Computed values

When Mg$_{2}$ZnS$_{3}$ (space group Cmc2$_{1}$, No. 36) is calculated with r2SCAN, without spin-orbit coupling, over all directions, the mean electron effective mass is 0.27 electron masses.
When SrSi$_{4}$O$_{9}$ (space group Ima2, No. 46) is calculated with HSE06 with spin-orbit coupling where it matters, over all directions, the mean electron effective mass is 0.51 electron masses.
When CsTbTeCl$_{2}$ (space group P4/mbm, No. 127) is calculated with r2SCAN+rVV10, the mean electron effective mass is 0.47 electron masses.
When Pb$_{3}$O$_{2}$(OH)$_{2}$ (space group I$\bar{4}$, No. 82) is calculated with r2SCAN, over all directions, the mean electron effective mass is 0.67 electron masses.
When MgGeO$_{3}$ ilmenite is calculated with r2SCAN+rVV10, without spin-orbit coupling, over all directions, the mean electron effective mass is 0.37 electron masses.
When Ag3InF6 (space group P21/c) is calculated with r2SCAN+rVV10, the mean electron effective mass is 0.45 electron masses.
We ran r2SCAN, without spin-orbit coupling, over all directions on ordered Mg$_{0.7}$Zn$_{0.3}$O (space group Pmmn, No. 59) and found that its mean electron effective mass is 0.51 electron masses.
We ran r2SCAN+rVV10 on ScSbO4 (space group P-421m) and found that its mean electron effective mass is 0.46 electron masses.
We ran r2SCAN+rVV10 on Cs$_{2}$AgNbS$_{4}$ (space group Fddd, No. 70) and found that its mean electron effective mass is 3.71 electron masses.
We ran r2SCAN, over all directions on NaPtAsSeS (space group P2$_{1}$, No. 4) and found that its mean electron effective mass is 0.57 electron masses.
When Ba2ZnAs2S6 (space group P21) is calculated with r2SCAN, over all directions, the mean electron effective mass is 0.56 electron masses.
We ran HSE06 with spin-orbit coupling where it matters, over all directions on PbSb2O6 (space group P-31m) and found that its mean electron effective mass is 0.41 electron masses.
When α-quartz-type GaAsO$_{4}$ (space group P3$_{1}$21, No. 152) is calculated with r2SCAN+rVV10, the mean electron effective mass is 0.42 electron masses.
We ran r2SCAN+rVV10 on CsKAgNbS$_{4}$ (space group Fdd2, No. 43) and found that its mean electron effective mass is 2.42 electron masses.
We ran HSE06 with spin-orbit coupling where it matters, over all directions on InGaO$_{3}$ (space group Pna2$_{1}$, No. 33) and found that its mean electron effective mass is 0.25 electron masses.
When ordered LiGa$_{0.8}$Al$_{2.2}$O$_{2}$N$_{2}$ (space group Pmc2$_{1}$, No. 26) is calculated with r²SCAN, the mean electron effective mass is 0.41 electron masses.